Relaxed structures from a DFT study of an extra Ar atom in amorphous TiSi

They can include metastable forms, forms that only their symmetry keeps from distorting, and reference structures, such as a clean host or a free molecule. Many lattices were held, and may come from another functional. Learned potentials proposed many of the starting structures, and made any amorphous part.

A cell of the glass after its guest was taken out (54 Si and 54 Ti atoms), relaxed in r2SCAN:
108
Lattice="11.635 0.0696 -0.0182 0.0694 11.7844 0.1987 -0.0184 0.195 11.8567" pbc="T T T"
Si 9.74 2.212 0.357
Ti 1.956 5.594 0.501
Ti 8.928 4.622 0.591
Si 6.263 4.72 0.745
Ti 2.365 2.538 0.819
Si 7.578 6.72 0.844
Ti 4.887 6.989 0.834
Si 11.553 7.879 0.904
Ti 2.374 8.568 0.854
Ti 7.288 2.163 1.042
Si 4.767 1.71 1.056
Ti 7.099 9.2 1.107
Si 9.688 9.743 1.276
Si 4.609 9.819 1.329
Si 11.173 5.477 1.438
Si 1.277 11.713 1.464
Si 7.962 11.466 1.619
Si 0.014 2.4 1.805
Ti 10.319 0.29 1.945
Ti 4.215 4.2 2.408
Ti 9.512 7.356 2.408
Si 2.777 6.308 2.604
Ti 0.294 9.69 2.678
Ti 5.822 11.635 2.939
Si 8.564 3.228 3.047
Ti 7.227 5.3 3.024
Si 3.645 1.575 3.094
Ti 3.043 10.893 3.107
Ti 1.139 4.088 3.436
Si 5.001 6.594 3.371
Si 8.153 0.864 3.499
Ti 0.409 6.811 3.501
Si 7.296 7.814 3.524
Si 2.445 8.493 3.505
Ti 1.102 1.01 3.654
Ti 8.631 10.037 3.698
Si 10.078 5.03 3.81
Ti 6.077 2.445 3.886
Ti 5.066 9.008 3.946
Ti 10.426 2.315 4.505
Si 10.627 8.711 4.481
Si 11.001 11.126 4.583
Si 5.37 4.678 4.666
Ti 3.263 3.165 4.933
Ti 2.928 6.118 5.107
Ti 9.051 6.943 5.407
Ti 8.022 4.313 5.504
Ti 1.434 9.61 5.515
Si 7.307 9.041 5.641
Ti 6.841 11.515 5.633
Si 2.446 0.285 5.656
Si 9.236 0.342 5.689
Si 4.739 1.274 5.708
Ti 5.934 6.932 5.709
Si 4.383 10.644 5.689
Si 0.988 2.467 5.841
Si 7.293 2.071 6.141
Ti 11.302 4.939 6.176
Si 11.665 7.53 6.196
Si 3.946 8.375 6.613
Ti 9.631 9.725 6.686
Ti 0.083 0.123 6.756
Ti 4.973 3.672 6.947
Si 2.218 4.324 7.034
Si 9.628 2.721 7.067
Si 3.985 5.99 7.379
Si 6.879 5.601 7.475
Ti 2.953 1.795 7.747
Si 9.253 5.079 7.836
Si 7.73 7.921 7.797
Ti 5.952 9.947 7.76
Si 5.806 1.231 7.888
Ti 2.88 10.435 7.941
Si 0.343 9.378 8.04
Ti 8.295 0.181 8.061
Ti 1.973 7.394 8.065
Ti 7.337 3.295 8.305
Ti 0.375 2.778 8.37
Ti 10.256 7.442 8.388
Si 0.34 5.287 8.841
Ti 5.291 7.398 8.894
Si 10.587 0.642 9.11
Si 1.276 0.209 9.167
Si 9.62 9.87 9.305
Si 5.453 4.816 9.367
Si 4.564 11.697 9.459
Ti 2.849 4.857 9.553
Ti 9.564 3.053 9.771
Ti 7.78 6.006 9.857
Si 7.274 1.5 10.101
Si 7.215 10.262 10.149
Si 2.202 2.365 10.161
Si 2.072 9.436 10.168
Ti 4.841 2.404 10.285
Si 10.178 5.833 10.447
Ti 0.567 7.343 10.417
Si 3.164 7.3 10.615
Ti 4.661 9.473 10.666
Si 7.217 3.766 10.762
Si 6.731 8.029 10.808
Ti 0.108 1.333 11.22
Ti 9.325 8.219 11.243
Ti 9.084 11.738 11.216
Ti 0.201 4.037 11.324
Ti 11.647 10.457 11.472
Ti 3.024 11.699 11.504
Si 4.039 4.549 11.719
Ti 5.955 11.814 11.825

A cell of the glass after its guest was taken out (54 Si and 54 Ti atoms), relaxed in r2SCAN:
108
Lattice="11.635 0.0696 -0.0182 0.0694 11.7844 0.1987 -0.0184 0.195 11.8567" pbc="T T T"
Si 9.643 2.165 0.333
Ti 1.928 5.715 0.479
Ti 8.951 4.601 0.615
Si 6.21 4.721 0.674
Si 7.583 6.705 0.831
Ti 4.87 6.982 0.79
Ti 2.354 8.691 0.83
Si 11.559 7.864 0.893
Si 4.669 1.575 0.998
Ti 2.208 2.216 1.131
Ti 7.16 2.199 1.075
Ti 7.123 9.21 1.092
Si 9.701 9.748 1.274
Si 4.643 9.833 1.305
Si 1.306 11.498 1.41
Si 11.195 5.449 1.491
Si 7.995 11.493 1.616
Ti 10.385 0.297 1.944
Si 11.416 2.672 1.904
Ti 4.242 4.13 2.294
Ti 9.517 7.356 2.405
Si 2.756 6.222 2.622
Ti 0.273 9.654 2.703
Si 8.573 3.216 3.041
Ti 7.248 5.285 2.99
Ti 5.877 11.584 2.961
Si 3.762 1.488 3.147
Ti 3.059 10.867 3.099
Si 5 6.557 3.309
Si 8.185 0.851 3.51
Ti 1.105 4.121 3.511
Ti 0.402 6.81 3.542
Si 7.284 7.815 3.498
Si 2.423 8.465 3.508
Ti 1.089 1.021 3.609
Ti 8.641 10.035 3.694
Si 10.063 5.057 3.849
Ti 6.122 2.414 3.927
Ti 5.009 8.972 3.894
Ti 10.414 2.326 4.517
Si 10.612 8.71 4.5
Si 5.365 4.651 4.615
Si 11.022 11.118 4.596
Ti 3.264 3.126 4.882
Ti 2.952 6.158 5.082
Ti 9.025 6.958 5.397
Ti 8.009 4.315 5.495
Ti 1.441 9.595 5.539
Si 2.456 0.298 5.632
Si 7.282 9.038 5.627
Ti 6.871 11.516 5.646
Si 9.267 0.333 5.702
Si 4.751 1.266 5.738
Ti 5.932 6.907 5.66
Si 4.41 10.643 5.657
Si 0.987 2.467 5.854
Si 7.342 2.067 6.155
Ti 11.266 4.935 6.207
Si 11.638 7.533 6.217
Si 3.954 8.389 6.582
Ti 9.616 9.71 6.695
Ti 0.095 0.131 6.775
Ti 4.984 3.672 6.923
Si 2.236 4.314 6.969
Si 9.66 2.752 7.093
Si 4.009 6.001 7.333
Si 6.845 5.607 7.475
Ti 2.965 1.803 7.788
Si 9.214 5.117 7.823
Si 7.718 7.931 7.81
Ti 5.966 9.967 7.765
Si 5.838 1.252 7.897
Ti 2.893 10.472 7.927
Ti 1.979 7.403 8.02
Ti 8.335 0.213 8.067
Si 0.342 9.391 8.077
Ti 7.36 3.307 8.308
Ti 0.438 2.811 8.422
Ti 10.241 7.434 8.396
Si 0.348 5.32 8.874
Ti 5.276 7.409 8.886
Si 10.611 0.695 9.139
Si 1.289 0.262 9.188
Si 9.656 9.881 9.302
Si 5.467 4.821 9.373
Ti 2.894 4.937 9.437
Si 4.592 11.711 9.437
Ti 9.612 3.126 9.774
Ti 7.797 6.012 9.861
Si 7.311 1.524 10.107
Si 2.101 9.495 10.142
Si 7.262 10.234 10.13
Ti 4.872 2.41 10.249
Si 2.232 2.45 10.294
Ti 0.557 7.443 10.379
Si 10.219 5.86 10.505
Si 3.152 7.362 10.575
Ti 4.69 9.505 10.653
Si 7.236 3.776 10.769
Si 6.729 8.024 10.807
Ti 9.314 8.235 11.236
Ti 9.095 11.724 11.207
Ti 0.114 1.364 11.291
Ti 0.281 4.059 11.359
Ti 11.625 10.453 11.413
Ti 3.062 11.761 11.477
Si 3.635 4.238 11.69
Ti 6.006 11.804 11.796

A cell of the glass with one added Ar atom (1 Ar, 54 Si and 54 Ti atoms), relaxed in r2SCAN:
109
Lattice="11.635 0.0696 -0.0182 0.0694 11.7844 0.1987 -0.0184 0.195 11.8567" pbc="T T T"
Si 9.602 2.023 0.28
Ti 9.111 4.439 0.709
Si 7.741 6.51 0.693
Ti 2.358 8.994 0.697
Si 4.524 1.155 0.814
Ti 7.124 1.934 0.837
Si 11.595 7.97 0.918
Ti 2.148 6.047 0.954
Ti 2.152 2.061 1.116
Ti 7.16 9.085 1.123
Si 4.68 10.198 1.233
Si 6.623 4.254 1.334
Si 9.707 9.703 1.25
Si 11.314 5.615 1.354
Si 1.347 11.402 1.381
Si 7.992 11.383 1.593
Si 11.333 2.629 1.78
Ti 10.408 0.216 1.893
Ar 4.868 7.064 1.855
Ti 4.397 3.535 1.958
Ti 9.574 7.339 2.401
Ti 0.22 9.649 2.715
Ti 5.87 0.11 2.763
Si 8.42 3.335 2.979
Si 3.676 1.292 3.134
Si 2.166 8.052 3.06
Si 2.83 5.161 3.206
Ti 7.318 5.59 3.244
Ti 3.094 10.536 3.228
Si 8.245 0.967 3.452
Ti 1.059 0.926 3.558
Ti 0.764 3.865 3.655
Ti 0.281 6.612 3.717
Si 7.504 7.924 3.691
Ti 5.77 9.593 3.699
Ti 8.722 10.121 3.73
Ti 6.11 2.613 3.896
Si 9.938 5.056 3.885
Si 5.024 4.931 4.354
Ti 10.35 2.326 4.459
Si 10.625 8.658 4.519
Si 3.853 8.397 4.579
Si 11.038 11.099 4.606
Ti 3.176 3.113 4.752
Ti 2.469 6.347 5.376
Ti 1.475 9.495 5.447
Ti 8.03 4.349 5.525
Ti 5.786 7.048 5.549
Si 2.465 0.259 5.558
Ti 9.089 6.952 5.564
Ti 6.885 11.543 5.597
Si 9.266 0.357 5.675
Si 4.77 1.323 5.657
Si 4.441 10.633 5.663
Si 0.929 2.422 5.835
Si 7.401 9.031 5.808
Si 7.286 2.105 6.121
Ti 11.281 4.89 6.253
Si 0.085 7.402 6.26
Ti 9.692 9.74 6.684
Ti 0.098 0.137 6.757
Ti 4.996 3.727 6.767
Si 3.903 8.441 6.918
Si 2.218 4.229 6.969
Si 9.664 2.764 7.083
Si 3.973 6.009 7.327
Si 6.876 5.782 7.369
Ti 2.981 1.779 7.744
Si 9.205 5.196 7.784
Ti 5.987 10.033 7.81
Si 5.813 1.359 7.891
Ti 2.825 10.545 7.92
Si 0.389 9.431 7.986
Ti 8.293 0.286 8.056
Ti 7.369 3.397 8.243
Ti 1.946 7.41 8.179
Ti 0.443 2.815 8.429
Si 7.884 8.253 8.353
Ti 10.345 7.468 8.453
Si 0.372 5.299 8.909
Ti 5.336 7.416 8.866
Si 1.22 0.283 9.138
Si 10.567 0.791 9.114
Si 5.508 4.809 9.19
Si 9.782 10.015 9.237
Si 4.578 11.739 9.338
Ti 2.952 4.948 9.417
Ti 9.578 3.208 9.805
Ti 7.867 6.015 9.798
Si 7.41 10.087 10.043
Si 7.346 1.683 10.054
Si 2.094 9.444 10.055
Si 2.225 2.452 10.249
Ti 4.842 2.525 10.323
Si 10.255 5.806 10.522
Ti 0.653 7.283 10.569
Ti 4.726 9.496 10.621
Si 3.203 7.36 10.664
Si 7.098 3.922 10.832
Si 6.718 7.93 10.881
Ti 9.33 8.284 11.092
Ti 9.069 11.709 11.157
Ti 0.122 1.362 11.272
Ti 11.596 10.462 11.334
Ti 2.978 11.753 11.28
Ti 0.461 4.146 11.372
Ti 5.153 5.876 11.491
Ti 6.132 11.736 11.517
Si 3.164 4.209 11.739

A cell of the glass after its guest was taken out (54 Si and 54 Ti atoms), relaxed in r2SCAN:
108
Lattice="11.635 0.0696 -0.0182 0.0694 11.7844 0.1987 -0.0184 0.195 11.8567" pbc="T T T"
Si 9.636 2.064 0.287
Ti 9.05 4.489 0.677
Ti 2.395 8.946 0.693
Ti 7.152 1.918 0.834
Si 7.649 6.547 0.753
Si 4.55 1.199 0.853
Ti 2.139 6.024 0.914
Si 11.602 7.939 0.91
Ti 2.159 2.057 1.111
Ti 7.139 9.071 1.148
Si 6.588 4.219 1.339
Si 9.72 9.693 1.26
Si 4.706 10.083 1.272
Si 11.295 5.574 1.388
Si 1.363 11.384 1.381
Si 8.006 11.373 1.597
Si 11.351 2.622 1.816
Ti 10.423 0.216 1.884
Ti 4.336 3.659 1.987
Ti 9.572 7.338 2.395
Ti 0.274 9.612 2.712
Si 8.417 3.364 2.96
Si 2.265 7.921 2.986
Ti 5.946 11.857 2.968
Si 3.695 1.31 3.127
Si 2.878 5.358 3.192
Ti 7.25 5.627 3.189
Ti 3.103 10.519 3.237
Si 8.248 0.972 3.438
Ti 1.076 0.918 3.551
Ti 0.828 3.907 3.618
Ti 0.283 6.616 3.712
Si 7.506 7.928 3.671
Ti 5.755 9.554 3.694
Ti 8.726 10.114 3.732
Ti 6.102 2.621 3.859
Si 9.94 5.058 3.884
Si 5.048 4.959 4.344
Ti 10.355 2.349 4.448
Si 10.64 8.661 4.517
Si 3.859 8.362 4.572
Si 11.058 11.079 4.599
Ti 3.189 3.183 4.707
Ti 2.457 6.354 5.42
Ti 1.499 9.461 5.446
Ti 7.995 4.377 5.505
Ti 9.086 6.96 5.544
Si 2.473 0.233 5.552
Si 4.759 1.335 5.632
Ti 5.796 7.05 5.552
Ti 6.893 11.549 5.602
Si 9.28 0.362 5.656
Si 4.455 10.627 5.655
Si 0.946 2.431 5.809
Si 7.405 9.03 5.801
Si 7.278 2.127 6.105
Ti 11.265 4.886 6.26
Si 0.074 7.391 6.26
Ti 0.12 0.136 6.747
Ti 9.691 9.745 6.683
Ti 4.993 3.739 6.753
Si 3.898 8.427 6.913
Si 2.22 4.22 6.96
Si 9.641 2.779 7.073
Si 3.99 6.006 7.344
Si 6.845 5.785 7.396
Ti 2.986 1.773 7.732
Si 9.176 5.21 7.782
Ti 5.984 10.028 7.801
Si 5.809 1.354 7.869
Ti 2.84 10.532 7.921
Ti 8.303 0.289 8.04
Si 0.392 9.43 7.994
Ti 7.346 3.404 8.248
Ti 1.935 7.392 8.165
Ti 0.444 2.797 8.409
Si 7.873 8.254 8.367
Ti 10.334 7.471 8.453
Si 0.344 5.281 8.912
Ti 5.316 7.429 8.891
Si 1.233 0.268 9.142
Si 10.577 0.777 9.113
Si 5.483 4.827 9.255
Si 9.767 10.007 9.251
Ti 2.923 4.954 9.417
Si 4.593 11.739 9.351
Ti 9.57 3.2 9.792
Ti 7.84 6.016 9.824
Si 7.332 1.664 10.045
Si 7.397 10.116 10.043
Si 2.098 9.439 10.058
Si 2.224 2.439 10.241
Ti 4.838 2.509 10.332
Si 10.243 5.815 10.523
Ti 0.651 7.287 10.545
Ti 4.73 9.498 10.641
Si 3.204 7.353 10.668
Si 7.098 3.899 10.834
Si 6.715 7.952 10.881
Ti 9.317 8.267 11.117
Ti 9.075 11.722 11.163
Ti 0.131 1.345 11.27
Ti 11.6 10.449 11.342
Ti 3 11.742 11.3
Ti 0.436 4.126 11.38
Ti 5.139 5.958 11.607
Ti 6.119 11.73 11.565
Si 3.162 4.197 11.713

A cell of the glass after its guest was taken out (54 Si and 54 Ti atoms), relaxed in r2SCAN:
108
Lattice="11.635 0.0696 -0.0182 0.0694 11.7844 0.1987 -0.0184 0.195 11.8567" pbc="T T T"
Si 9.52 2.119 0.307
Ti 8.989 4.601 0.615
Si 6.279 4.855 0.562
Ti 2.326 8.933 0.668
Ti 2.035 6.002 0.897
Si 7.666 6.752 0.866
Ti 4.925 7.158 0.891
Si 11.546 7.931 0.86
Si 4.62 1.36 0.999
Ti 7.035 2.277 1.101
Ti 7.137 9.234 1.097
Ti 2.215 2.181 1.172
Si 9.716 9.747 1.253
Si 4.67 9.868 1.276
Si 1.297 11.486 1.35
Si 11.232 5.522 1.436
Si 8.005 11.53 1.604
Si 11.37 2.675 1.797
Ti 10.404 0.267 1.921
Ti 4.494 3.864 2.052
Ti 9.556 7.377 2.43
Ti 0.313 9.631 2.684
Ti 7.204 5.311 2.969
Ti 3.025 10.79 3.033
Ti 5.898 11.533 2.996
Si 8.513 3.228 3.051
Si 3.77 1.388 3.175
Si 2.695 5.237 3.196
Si 2.515 8.161 3.155
Si 4.702 6.459 3.32
Si 8.189 0.851 3.503
Si 7.267 7.826 3.481
Ti 1.082 0.989 3.592
Ti 0.406 6.708 3.598
Ti 0.761 3.883 3.746
Ti 8.66 10.022 3.69
Ti 4.949 8.892 3.838
Ti 6.111 2.373 3.937
Si 9.968 5.08 3.877
Ti 10.377 2.299 4.492
Si 10.646 8.678 4.489
Si 5.4 4.6 4.577
Si 11.076 11.071 4.595
Ti 3.207 3.121 4.796
Ti 2.601 6.467 5.311
Ti 9.02 6.977 5.432
Ti 1.661 9.52 5.352
Ti 7.965 4.342 5.511
Si 2.451 0.308 5.612
Ti 5.88 6.863 5.574
Si 4.424 10.625 5.573
Si 9.284 0.312 5.667
Si 4.724 1.256 5.747
Si 7.263 8.98 5.687
Ti 6.898 11.491 5.66
Si 0.943 2.432 5.898
Si 7.367 2.067 6.135
Si 0.127 7.396 6.19
Ti 11.224 4.889 6.268
Si 4.009 8.439 6.604
Ti 9.597 9.705 6.668
Ti 0.085 0.125 6.778
Ti 4.99 3.665 6.886
Si 2.233 4.29 6.944
Si 9.669 2.771 7.099
Si 4.032 6.003 7.302
Si 6.838 5.698 7.477
Ti 2.974 1.796 7.81
Si 9.164 5.19 7.806
Ti 5.98 10.032 7.811
Si 5.861 1.269 7.891
Si 0.378 9.408 7.889
Ti 2.889 10.517 7.889
Ti 8.377 0.306 8.034
Ti 2.029 7.464 8.068
Ti 7.364 3.332 8.289
Si 7.842 8.221 8.303
Ti 10.32 7.474 8.38
Ti 0.472 2.835 8.47
Si 0.369 5.343 8.871
Ti 5.272 7.427 8.891
Si 10.616 0.759 9.144
Si 1.269 0.277 9.184
Si 9.723 9.983 9.246
Si 5.483 4.833 9.351
Ti 2.92 4.944 9.379
Si 4.595 11.752 9.419
Ti 9.65 3.218 9.76
Ti 7.807 6.026 9.874
Si 2.121 9.492 10.046
Si 7.303 1.549 10.071
Si 7.347 10.16 10.105
Si 2.243 2.481 10.325
Ti 4.857 2.49 10.375
Ti 0.623 7.399 10.44
Si 10.246 5.874 10.5
Ti 4.7 9.535 10.639
Si 3.196 7.347 10.664
Si 7.268 3.776 10.757
Si 6.69 8 10.86
Ti 9.293 8.273 11.144
Ti 9.081 11.72 11.178
Ti 0.085 1.435 11.31
Ti 11.608 10.506 11.341
Ti 0.443 4.196 11.354
Ti 3.048 11.788 11.41
Si 3.304 4.31 11.696
Ti 6.06 11.78 11.732

A cell of the glass after its guest was taken out (54 Si and 54 Ti atoms), relaxed in r2SCAN:
108
Lattice="11.635 0.0696 -0.0182 0.0694 11.7844 0.1987 -0.0184 0.195 11.8567" pbc="T T T"
Si 9.492 2.05 0.325
Ti 8.959 4.585 0.614
Si 6.186 5.066 0.602
Ti 2.402 8.92 0.655
Si 4.54 1.303 0.796
Ti 2.088 5.935 0.882
Si 11.617 7.898 0.865
Ti 6.96 2.351 1.025
Si 7.749 6.786 1.042
Ti 2.123 2.094 1.117
Ti 7.181 9.277 1.059
Si 9.762 9.705 1.222
Si 4.73 10.035 1.29
Si 11.254 5.503 1.393
Si 1.405 11.369 1.356
Si 8.084 11.607 1.53
Si 11.311 2.637 1.807
Ti 10.511 0.199 1.866
Ti 4.493 3.703 1.946
Ti 4.93 7.331 2.005
Ti 9.679 7.344 2.448
Ti 5.915 0.088 2.646
Ti 0.319 9.582 2.68
Si 2.285 7.862 2.949
Si 8.543 3.219 3.003
Ti 7.206 5.257 2.985
Si 3.736 1.307 3.075
Si 2.899 5.295 3.13
Ti 3.137 10.498 3.208
Si 7.388 7.739 3.401
Ti 1.109 0.902 3.544
Si 8.269 0.901 3.498
Ti 0.861 3.855 3.624
Ti 8.729 10.042 3.646
Ti 0.323 6.559 3.694
Ti 5.832 9.581 3.681
Ti 6.113 2.542 3.937
Si 9.986 4.991 3.89
Si 5.07 4.888 4.286
Ti 10.405 2.275 4.486
Si 3.92 8.339 4.487
Si 10.676 8.641 4.5
Si 11.067 11.053 4.572
Ti 3.218 3.135 4.68
Ti 2.527 6.311 5.378
Ti 9.077 6.919 5.44
Ti 1.534 9.416 5.411
Ti 7.989 4.339 5.487
Ti 5.819 6.981 5.459
Si 2.488 0.214 5.553
Si 4.463 10.6 5.631
Ti 6.892 11.509 5.571
Si 9.29 0.309 5.684
Si 4.743 1.296 5.681
Si 7.398 8.957 5.7
Si 0.987 2.385 5.817
Si 7.298 2.08 6.14
Si 0.084 7.349 6.231
Ti 11.264 4.855 6.263
Ti 9.658 9.685 6.662
Ti 4.994 3.722 6.755
Si 2.238 4.191 6.921
Si 3.921 8.382 6.864
Ti 0.198 11.875 6.928
Si 9.633 2.754 7.09
Si 4.029 5.997 7.341
Si 6.819 5.754 7.374
Ti 2.987 1.752 7.756
Si 9.148 5.204 7.759
Ti 5.998 10.016 7.768
Si 5.803 1.356 7.896
Ti 2.854 10.482 7.901
Ti 8.277 0.209 8.047
Si 0.385 9.379 7.958
Ti 1.942 7.352 8.113
Ti 7.345 3.391 8.254
Si 7.909 8.254 8.305
Ti 0.449 2.779 8.397
Ti 10.334 7.423 8.421
Si 0.317 5.254 8.909
Ti 5.368 7.48 8.861
Si 1.229 0.263 9.133
Si 10.571 0.781 9.067
Si 9.71 9.926 9.236
Si 5.454 4.872 9.261
Si 4.608 11.694 9.339
Ti 2.9 4.933 9.387
Ti 9.602 3.217 9.778
Ti 7.794 6.06 9.817
Si 7.348 1.64 10.049
Si 2.141 9.375 10.032
Si 7.319 9.923 10.158
Si 2.2 2.425 10.259
Ti 4.844 2.497 10.252
Si 10.221 5.84 10.523
Ti 0.692 7.263 10.514
Si 3.314 7.304 10.7
Ti 4.707 9.499 10.701
Si 7.17 3.874 10.753
Ti 9.273 8.221 11.142
Ti 9.092 11.682 11.1
Si 6.371 7.696 11.171
Ti 0.071 1.341 11.281
Ti 11.632 10.43 11.312
Ti 3.006 11.741 11.284
Ti 0.396 4.104 11.359
Ti 6.121 11.772 11.578
Si 3.22 4.185 11.665

A cell of the glass with one added Ar atom (1 Ar, 54 Si and 54 Ti atoms), relaxed in r2SCAN:
109
Lattice="11.7049 -0.2435 0.2942 -0.2384 11.8014 0.0396 0.2898 0.0409 11.7197" pbc="T T T"
Si 2.115 2.168 0.143
Ti 4.144 3.75 0.265
Si 8.75 2.764 0.591
Si 11.401 2.619 0.705
Ti 10.529 4.996 0.756
Si 4.913 6.088 0.776
Si 0.77 7.25 0.753
Si 7.092 0.351 0.876
Ti 9.635 0.468 0.859
Si 2.586 5.653 0.998
Si 5.358 10.06 1.221
Ti 9.906 7.916 1.297
Si 3.101 10.886 1.259
Ti 7.034 4.583 1.449
Ti 6.667 7.686 1.367
Ti 3.504 8.156 1.533
Ti 0.685 0.651 1.57
Si 5.854 2.281 1.595
Si 3.503 1.858 2.01
Ti 0.967 9.502 2.016
Si 10.36 10.287 2.024
Ti 1.535 3.568 2.257
Ti 7.769 10.441 2.548
Ti 5.156 0.12 2.827
Ti 10.003 2.903 2.882
Ti 9.039 6.016 3.045
Ti 7.669 1.5 3.219
Ti 4.214 5.947 3.168
Ti 1.695 6.416 3.243
Si 11.305 4.973 3.419
Si 11.252 7.408 3.427
Si 6.587 6.208 3.462
Si 9.872 0.187 3.613
Ti 5.005 3.28 3.643
Si 7.962 8.174 3.58
Ti 5.536 9.04 3.59
Si 2.943 10.43 3.59
Si 0.174 1.815 3.757
Si 0.526 11.203 3.775
Si 7.663 3.971 3.916
Si 3.257 8.123 4.133
Ti 2.707 1.443 4.346
Si 2.789 4.193 4.496
Ti 10.052 9.287 4.527
Si 6.72 11.138 4.701
Si 5.658 1.245 4.926
Ti 1.095 9.018 4.974
Si 9.633 4.473 5.071
Ti 0.359 3.836 5.163
Si 4.996 5.009 5.444
Ti 9.351 1.861 5.629
Si 4.999 7.443 5.6
Ti 7.667 6.169 5.8
Ti 11.046 6.503 5.814
Ti 4.271 10.756 5.768
Ti 2.598 6.333 5.887
Ti 11.515 0.023 6.12
Ti 6.688 3.245 6.172
Ti 6.834 9.062 6.197
Si 8.889 10.662 6.35
Si 2.118 1.355 6.749
Si 9.134 8.207 6.689
Si 4.632 1.567 6.891
Si 1.721 10.613 6.862
Ti 7.072 0.395 7.101
Ti 3.301 3.753 7.129
Si 1.039 7.785 7.245
Si 11.21 2.252 7.44
Ti 9.782 4.471 7.551
Ti 0.676 4.98 7.596
Ti 5.24 6.034 7.703
Ti 3.518 8.512 7.758
Si 9.716 0.347 8.047
Si 5.431 10.13 7.973
Si 8.38 2.465 8.09
Si 7.327 4.753 8.103
Ti 10.846 9.497 8.161
Si 10.694 6.681 8.408
Ti 0.694 0.281 8.542
Si 2.732 6.078 8.456
Ti 3.537 11.685 8.543
Si 1.398 2.709 8.665
Ti 8.207 7.015 8.7
Ti 7.947 9.951 8.776
Ti 5.837 2.627 8.895
Si 5.865 8.049 9.115
Si 1.736 9.824 9.154
Si 6.207 -0.079 9.501
Si 4.253 4.585 9.52
Si 3.455 2.229 9.819
Ti 0.884 7.373 9.825
Ti 10.675 2.388 9.947
Si 11.064 4.976 10.002
Ti 8.182 1.131 10.236
Ti 8.645 4.157 10.211
Si 9.913 11.293 10.196
Si 10.093 8.04 10.292
Ti 6.408 5.583 10.416
Ti 1.795 4.445 10.475
Ti 4.459 9.834 10.532
Ti 3.798 6.959 10.552
Si 0.31 0.892 10.873
Ti 2.232 11.581 10.944
Si 6.697 3.049 11.173
Ar 7.83 9.396 11.317
Ti 11.619 9.823 11.342
Si 2.259 9.011 11.379
Ti 5.03 0.836 11.486
Si 8.683 6.366 11.563

A cell of the glass after its guest was taken out (54 Si and 54 Ti atoms), relaxed in r2SCAN:
108
Lattice="11.7049 -0.2435 0.2942 -0.2384 11.8014 0.0396 0.2898 0.0409 11.7197" pbc="T T T"
Si 2.122 2.178 0.137
Ti 4.152 3.755 0.26
Si 8.763 2.751 0.574
Si 11.413 2.613 0.704
Si 7.109 0.298 0.832
Ti 10.514 4.988 0.755
Si 4.927 6.092 0.787
Si 0.703 7.288 0.764
Ti 9.637 0.446 0.872
Si 2.578 5.679 0.988
Si 5.565 10.006 1.077
Si 3.196 10.838 1.202
Ti 6.708 7.726 1.318
Ti 9.805 8.026 1.33
Ti 7.059 4.572 1.425
Ti 3.563 8.176 1.532
Ti 0.726 0.661 1.565
Si 5.868 2.27 1.579
Si 3.521 1.841 2
Ti 0.999 9.511 2.026
Si 10.416 10.323 2.1
Ti 1.556 3.575 2.258
Ti 7.804 10.395 2.505
Ti 5.214 0.079 2.767
Ti 10.009 2.899 2.876
Ti 9.038 6.002 3.018
Ti 7.684 1.487 3.195
Ti 4.204 5.944 3.167
Ti 1.692 6.424 3.238
Si 11.31 4.97 3.404
Si 6.581 6.2 3.416
Si 11.242 7.406 3.393
Ti 5.012 3.272 3.634
Si 7.957 8.156 3.596
Ti 5.543 9.025 3.559
Si 2.987 10.424 3.553
Si 9.865 0.178 3.654
Si 0.189 1.817 3.754
Si 0.527 11.199 3.773
Si 7.667 3.961 3.899
Si 3.264 8.124 4.129
Ti 2.732 1.424 4.341
Si 2.794 4.192 4.498
Ti 10.06 9.266 4.562
Si 6.747 11.115 4.678
Si 5.661 1.216 4.896
Ti 1.109 9.021 4.975
Si 9.631 4.478 5.061
Ti 0.36 3.847 5.159
Si 4.984 5.011 5.452
Ti 9.347 1.867 5.622
Si 4.985 7.467 5.62
Ti 7.645 6.17 5.775
Ti 11.08 6.497 5.795
Ti 4.275 10.719 5.757
Ti 2.586 6.336 5.895
Ti 11.502 0.024 6.116
Ti 6.688 3.24 6.162
Ti 6.859 9.052 6.205
Si 8.905 10.631 6.403
Si 9.144 8.151 6.722
Si 2.115 1.342 6.753
Si 4.63 1.556 6.865
Si 1.719 10.614 6.87
Ti 7.073 0.391 7.093
Ti 3.288 3.752 7.151
Si 1.028 7.784 7.257
Si 11.188 2.257 7.442
Ti 9.771 4.496 7.542
Ti 0.658 4.978 7.596
Ti 5.234 6.049 7.716
Ti 3.51 8.513 7.783
Si 5.431 10.122 7.97
Si 9.736 0.321 8.108
Si 8.393 2.466 8.089
Si 7.324 4.766 8.097
Ti 10.864 9.479 8.152
Si 10.642 6.732 8.423
Ti 0.666 0.27 8.542
Si 2.695 6.099 8.476
Ti 3.535 11.685 8.541
Si 1.389 2.699 8.662
Ti 8.169 7.046 8.781
Ti 7.912 9.935 8.837
Ti 5.838 2.628 8.879
Si 5.868 8.062 9.173
Si 1.713 9.834 9.165
Si 6.216 -0.09 9.5
Si 4.242 4.593 9.517
Si 3.457 2.241 9.81
Ti 0.788 7.422 9.852
Ti 10.683 2.422 9.955
Si 11.045 5.015 9.998
Ti 8.202 1.098 10.227
Ti 8.637 4.176 10.214
Si 9.831 11.117 10.26
Ti 6.4 5.56 10.426
Si 9.763 8.375 10.381
Ti 1.778 4.452 10.472
Ti 4.497 9.832 10.533
Ti 3.789 6.951 10.56
Si 0.267 0.859 10.87
Ti 2.231 11.587 10.95
Si 6.708 3.025 11.161
Si 2.284 8.996 11.38
Ti 11.639 9.807 11.414
Ti 5.033 0.865 11.46
Si 8.692 6.404 11.558
